monoclinic HfO2, Zr substituting for Hf, charge -1, spin 1/2, about C1 symmetry by HSE06 → net spin on all the Hf atoms 0.24 electrons, net spin on all the O atoms 0.32 electrons, net spin on all the Zr atoms 0.44 electrons